{"compound": "amorphous InGaZnO4", "system": "O atom (bonded to 1 Ga and 2 Zn; to 1 In, 1 Ga and 2 Zn without the defect; 2.53 Å from the defect) at interstitial H (charge +1; as a hydroxyl; nearest metals Ga at 2.4 Å, Zn at 2.5 Å, In at 2.7 Å, Ga at 2.8 Å and In at 3.1 Å)", "method": "DFT-r2SCAN", "remark": "such values missed their lab check; a learned potential made the glass", "C_Q (e²qQ/h) of ¹⁷O [MHz]": -3.41, "asymmetry ηQ of the quadrupole coupling tensor": 0.30}
{"compound": "Ta(NMe2)5 adsorbed on fluorinated monoclinic HfO2(-111), with 18.3 F per nm²", "system": "coverage 0.76 per nm², intact", "method": "r²SCAN+rVV10", "remark": "the surface is metastable, as it has a lower form; a bond of the surface opens", "q_ads (Bader, net) [e]": 0.36, "vacuum level shift ΔE_vac due to adsorption [eV]": -3.62}
{"compound": "MgO", "space_group": "Fm-3m", "system": "Sn on Mg's site, neutral", "method": "PBEsol (partly with r²SCAN force constants) + T-matrix and Boltzmann transport", "remark": "the same calculation in r2SCAN missed its lab check", "number density of defects degrading the 300 K lattice thermal conductivity by 10% [cm⁻³]": 1.7e+19, "number density of defects degrading the 300 K lattice thermal conductivity by 50% [cm⁻³]": 2.5e+20}
{"compound": "bare TiN(100)", "system": "MoOF4 adsorbed on a full inhibitor layer of acetylacetone (enol) (bound by Hacac → C5H7O2* + ½ H2; 3.4 per nm²), 1.78 nm² cell", "method": "rev-vdW-DF2//r²SCAN+rVV10", "remark": "not checked against measurements; its electronic state is in doubt; the adsorbed precursor is ionized, so this holds only at about one per cell", "adsorption energy for molecular (undissociated) adsorption, negative if favourable [eV]": -1.43}
{"compound": "(Y, Nb)-codoped t-ZrO2 (P42/nmc) with dopants on 6.25% and 6.25% of cation sites, respectively", "system": "clamped to the polar phase's (001) plane at -2% biaxial strain, in its own lowest orientation, one quasi-random Zr28Y2Nb2O64 cell", "method": "r²SCAN+rVV10", "Y effective coordination number": 7.8, "average length of bonds to Y [Å]": 2.304, "Zr effective coordination number": 6.7, "average length of bonds to Zr [Å]": 2.148, "Nb effective coordination number": 4.3, "average length of bonds to Nb [Å]": 1.919}
{"compound": "a free-standing (11-20) film of 10 cation layers cut from α (corundum, R-3c) Al2O3", "system": "indexed on a 4.8 × 4.8 × 13.0 Å cell, bare", "method": "r²SCAN+rVV10", "remark": "this method missed its lab check", "interlayer relaxation between cation layers 1 and 2 relative to the bulk (numbered from the surface, averaged over both faces) [%]": -0.8, "interlayer relaxation between cation layers 2 and 3 relative to the bulk (numbered from the surface, averaged over both faces) [%]": 0.2, "interlayer relaxation between cation layers 3 and 4 relative to the bulk (numbered from the surface, averaged over both faces) [%]": -0.1, "interlayer relaxation between cation layers 4 and 5 relative to the bulk (numbered from the surface, averaged over both faces) [%]": -0.1, "interlayer relaxation between cation layers 5 and 6 relative to the bulk (numbered from the surface, averaged over both faces) [%]": -0.1}
{"compound": "Ru(EtCp)(dmpd) adsorbed on Ru(0001)", "system": "dmpd: 2,4-dimethylpentadienyl", "method": "detailed balance with unit sticking on r²SCAN+rVV10//rev-vdW-DF2", "remark": "the same calculation in rev-vdW-DF2 missed its lab check on binding energies; an adsorbed state has a lower form, perhaps behind a barrier", "log10 of the desorption rate constant in s⁻¹ at 200 °C": -3.4, "log10 of the desorption rate constant in s⁻¹ at 300 °C": 0.2, "log10 of the desorption rate constant in s⁻¹ at 400 °C": 2.7}
{"compound": "bare (111)-oriented copper surface", "system": "O atom (bonded to C, and to Cu of the surface) of intact adsorbed EtCOOH, coverage 1.14 per nm²", "method": "PBEsol ΔSCF on r²SCAN+rVV10 geometries", "remark": "its lab check passed, but had no case like this", "oxygen 1s electron binding energy below the Fermi level after calibration against a single experimental peak [eV]": 532.19}
{"compound": "Cl-terminated α-cristobalite SiO2(101) (4.9 Cl/nm²)", "system": "reaction Cl* + aniline → NHPh* + HCl, 1.63 nm² cell, gas at 10 Pa", "method": "transition-state theory on HSE06-D3(BJ)//r²SCAN+rVV10", "remark": "not checked against measurements", "Arrhenius activation energy for desorption of the gaseous product at 250 °C [eV]": 0.23, "common logarithm of k_des in s⁻¹ for the volatile product at 250 °C": 12.8}
{"compound": "amorphous In-Zn oxide (In:Zn = 1:1)", "system": "O atom (bonded to 4 In; 3.31 Å from the defect) at interstitial H (charge -1; as a hydroxyl; nearest metals Zn at 2.5 Å, Zn at 2.6 Å, Zn at 2.7 Å, In at 2.8 Å and Zn at 3.0 Å)", "method": "HSE06 on r²SCAN geometries", "remark": "such values missed their lab check; a learned potential made the glass; it may ionize in a larger cell; metals trap two of the electrons, and in HSE06 such forms are almost never as stable as charge +1; includes a lasting rearrangement of the glass", "C_Q (e²qQ/h) of ¹⁷O [MHz]": 2.47}
{"compound": "Mo (110), bare", "system": "reaction MoCl5 → MoCl4* + Cl* at a full inhibitor layer of benzenethiol (bound by PhSH → C6H5* + S* + ½ H2; 2.0 per nm²), 1.54 nm² cell", "method": "r²SCAN+rVV10", "remark": "not checked against measurements; other bonds change too; the inhibitors move aside, over an unknown barrier", "energy of the adsorbed products relative to the separated reactants [eV]": -4.06}
{"compound": "amorphous In-Ga-Zn oxide (In:Ga:Zn = 2:1:1)", "system": "In atom (bonded to 7 O; 2.96 Å from the defect) at interstitial H (charge -1; as a hydroxyl; nearest metals Zn at 2.3 Å, In at 2.6 Å, In at 2.7 Å, In at 3.0 Å and In at 3.0 Å)", "method": "DFT-r2SCAN", "remark": "such values missed their lab check, which had only other elements; a learned potential made the glass; it may ionize in a larger cell; metals trap two of the electrons, and in HSE06 such forms are almost never as stable as charge +1; the sign means little, as η is near 1", "¹¹⁵In NMR quadrupolar coupling parameter C_Q [MHz]": -168, "asymmetry ηQ of the quadrupole coupling tensor": 0.90}
{"compound": "ZB AlN containing 8.33% magnesium and 8.33% silicon (cation basis)", "system": "stress-free, one quasi-random Al40Mg4Si4N48 cell", "method": "DFT-r2SCAN", "remark": "not checked against measurements", "a lattice parameter [Å]": 4.377}
{"compound": "gaseous HfO(OH)2⁻", "system": "doublet, anion of: dihydroxooxohafnium", "method": "ωB97X-D3(BJ)", "shortest centre–ligand Hf–O bond distance [Å]": 1.799, "longest Hf–O distance from the central atom to a ligand [Å]": 2.024, "smallest O–Hf–O bond angle [deg]": 111, "largest angle subtended at Hf by two O atoms [deg]": 112}
{"compound": "polar orthorhombic ZrO2 doped with 3.12% Ca (cation-site basis) with both compensating (1.56%) and uncompensated (1.56%) vacancies on the O sites", "system": "stress-free, one quasi-random Zr31CaO62 cell", "method": "DFT-PBEsol", "remark": "not checked against measurements", "B_VRH [GPa]": 201, "Hill average of the shear modulus, μH [GPa]": 94}
{"compound": "gas-phase dissociative electron attachment e⁻ + RuCpCl → RuCl⁻ + Cp", "method": "PBE0-D3(BJ)//ωB97X-D3(BJ)", "remark": "not checked against measurements", "Eth (thermochemical, 0 K) [eV]": 2.95}